amorphous InGaZnO$_4$ (a-InGaZnO$_4$), O atom (bonded to 2 Ga and 1 Zn; 2.53 Å from the defect) at interstitial H (charge -1; as a hydroxyl; nearest metals Zn at 2.2 Å, Ga at 2.4 Å, Ga at 2.6 Å, In at 2.7 Å and Ga at 3.1 Å) | r2SCAN meta-GGA (remark: not checked against measurements; a learned potential made the glass; the structure isn't a minimum in HSE06; metals trap two of the electrons, and in HSE06 such forms are almost never as stable as charge +1; includes a lasting rearrangement of the glass; without the cell's charged background, about 0.2 eV higher per unit of positive charge; with the core hole its sign may differ) | initial-state O 1s binding-energy shift (relative to its element's mean in the defect-free film): -0.15 eV | initial-state O 1s binding-energy shift (relative to the same atom without the defect): 0.27 eV
diamond cubic Si (Fd-3m), C on Si's site next to In on Si's site, charge -1, atom: In with 1 C at 2.31 Å and 3 Si at 2.56 Å, part of the defect | PBEsol ΔSCF on r2SCAN geometries (remark: such values missed their lab check, which had only other elements; one k-point can split like atoms by about 0.3 eV) | core-level In 3d binding-energy shift (relative to In on Si's site at charge -1): 0.32 eV
an extra H atom in amorphous Ta50N32O18, in one cell, at the highest saddle of the easiest endless path, with nearby atoms Ta 1.75, Ta 1.77, N 1.89 Å away | r2SCAN meta-GGA (remark: a learned potential made the glass) | imaginary vibrational frequency of H in the fixed host (lowest of three modes): 468 cm⁻¹ | vibrational frequency of H in the fixed host (middle of three modes): 1348 cm⁻¹ | vibrational frequency of H in the fixed host (highest of three modes): 2221 cm⁻¹
aqueous conversion of [Hf(SO4)(H2O)7]²⁺ (square antiprismatic, singlet, ligand bound by 1 sulfuryl O) to [Hf(HSO4)(OH)(H2O)6]²⁺ (square antiprismatic, singlet, ligand bound by 1 sulfuryl O, protonated at sulfuryl O), balanced by liquid water; ligand, in any protonation state: sulfate | r2SCAN-D4/SMD//B3LYP-D4 with no outer waters (remark: not checked against measurements) | standard Gibbs energy change at 25 °C: 9.4 kJ/mol
surface-chlorinated monoclinic HfO$_2$($\bar{1}$11) (Cl coverage: 9.2 atoms/nm²), reaction Hf* + Cl* + CH4(g) → Hf(CH3)* + HCl(g) at a top Hf atom (originally bonded to 4 O and 3 Cl), 1.31 nm² supercell | HSE06-D3(BJ)//r2SCAN+rVV10 (remark: not checked against measurements; includes the strain of a crowded layer; may include a rearrangement of the surface) | reaction energy of the ligand's uptake: 2.01 eV
gas-phase dissociative ionization e⁻ + ZrCpCl2 → ZrCl2⁺ + Cp + 2 e⁻ | PBE0-D3(BJ)//ωB97X-D3(BJ) (remark: not checked against measurements) | thermochemical threshold energy at 0 K: 11.93 eV
gaseous TaCl4(NEt2), name: tetrachloro(diethylamido)tantalum | PBE0-D3(BJ)//ωB97X-D3(BJ) (remark: not checked against measurements; the ion is at best metastable) | adiabatic ionization energy: 8.20 eV
F-doped silicon oxide (SiOF) with 7 at.% F (amorphous Si$_{36}$F$_8$O$_{68}$ model), one Ar atom, lowest-energy interstitial site of one cell, centre 3.44 Å from the nearest pristine host atom, shortest contact with the host Ar···O 3.45 Å | r2SCAN on r2SCAN+rVV10 geometries (remark: not checked against measurements; the glass is a bond-switching model) | solution energy (from the free gas, negative if bound): -0.08 eV